DFT results

* Mg₂Rh [Cmcm, #63], neutral Mg vacancy (V(Mg)) (12-fold site), 36-atom supercell, Mg-rich conditions: hybrid DFT (HSE06) (remark: doubtful: it includes the strain energy of another functional's geometry) defect formation enthalpy ΔHf 0.81 eV
* pyrochlore-type La₂Zr₂O₇, Ti replacing La (Ti(La)), sublattice concentration 1/8: MACE-MPA-0 (machine-learned potential) substitution energy E_sub 2.25 eV
* B2 USb, As replacing Sb (As(Sb)), sublattice concentration 1/16: DFT (r2SCAN) mean density of states in a window of roughly ±0.4 eV centred on EF 1.090 states/eV per atom, spin polarization around the Fermi energy 78.36 %, total spin moment ms of the cell 48.21 μB, highest spin magnetic moment among all atomic sites 2.700 μB
* AgCuNiSn [Ama2]: HSE12s mean density of states in a window of roughly ±0.4 eV centred on EF 0.300 states/eV per atom
* Sr₂Ag₄Zn₃In [P4̄m2, #115], neutral Zn vacancy (V(Zn)) (4-fold site), 30-atom supercell: hybrid DFT (HSE06) mean density of states in a window of roughly ±0.4 eV centred on EF 0.401 states/eV per atom
* AsSeCl [P3m1], sheet, 1 layer: rSCAN (remark: doubtful) ionisation energy 5.87 eV
* InGa₇PSb₇ [Cm, #8], neutral Sb vacancy (V(Sb)) (site 1 of 7), 32-atom supercell: hybrid DFT (HSE06) theoretical energy separation between the highest filled and lowest empty states 0.000 eV
* Ta₂NbMoSe₈ [P6̄m2, #187]: hybrid DFT (HSE06) mean density of states in a window of roughly ±0.4 eV centred on EF 0.436 states/eV per atom